{"formula": "Hf2S2TeSe", "sg": "Imm2", "xc": "PET-MAD-S 1.6 (machine-learned potential)", "E_f [eV/atom]": -1.5}
{"formula": "CdBe7S5Se3", "sg": "P3m1", "xc": "DFT-PBEsol", "conduction-band effective mass [m_e]": 0.50}
{"formula": "PtAuAg2", "sg": "R-3m", "case": "-1.2% uniaxial deformation along [0001]", "xc": "DFT-PBEsol", "remark": "doubtful", "total energy per atom referenced to zero strain [meV atom⁻¹]": 1.407}
{"formula": "Ti3Co2Cu", "sg": "P4/mmm", "xc": "AM05", "D(E) averaged from about 0.2 eV below to about 0.2 eV above E_F [states/eV per atom]": 1.218}
{"formula": "Mn4VFeSi2N2", "sg": "I422", "xc": "DFT-PBEsol", "remark": "doubtful", "average volume per atom [Å³/atom]": 10}
{"formula": "Zr2MoC2", "sg": "P-6m2", "xc": "WC", "remark": "doubtful: it includes the strain energy of another functional's geometry", "E_f [eV/atom]": -0.5}
{"formula": "PbSiCSn", "sg": "Pmm2", "case": "using the GeSiCSn cell parameters", "xc": "DFT-PBEsol", "D(E) averaged from about 0.2 eV below to about 0.2 eV above E_F [states/eV per atom]": 0.303}
{"formula": "ordered GaTe0.5Se0.5", "sg": "P-3m1", "xc": "DFT (r2SCAN)", "remark": "doubtful: it includes the strain energy of another functional's geometry", "E_f [eV/atom]": -0.5}